Computed values

## VO2, (100) film, about 11 Å thick
DFT (r2SCAN) results
E_vac − E_F: 6.00 eV

## CoCu3 (Pm-3m, no. 221), (111) surface plane, thickness t = 8.2 Å
DFT (PBEsol) results
E_vac − E_F: 4.99 eV

## Zr2IrAuSn2 (R3m, no. 160), (11-20) surface plane, thickness t = 6.8 Å
hybrid DFT (HSE06) results
E_vac − E_F: 4.38 eV

## rock-salt LaSe (Fm-3m), (110) surface, 8.5 Å film
DFT (PBEsol) results
E_vac − E_F: 2.52 eV

## CoPdSi2 (P21, no. 4), (100) surface plane, thickness t = 13.8 Å
DFT (PBEsol) results
E_vac − E_F: 4.74 eV

## NbP (I41md), (110) surface, 7.1 Å film
RPBE results
E_vac − E_F: 3.56 eV

## IrRhZnGe (F-43m, no. 216), (110) surface plane, thickness t = 6.5 Å
PW91 results
E_vac − E_F: 4.95 eV

## Sn2GeSi, (010) film, about 8 Å thick (on the ordered crystal's own axes)
DFT (PBEsol) results
E_vac − E_F: 4.40 eV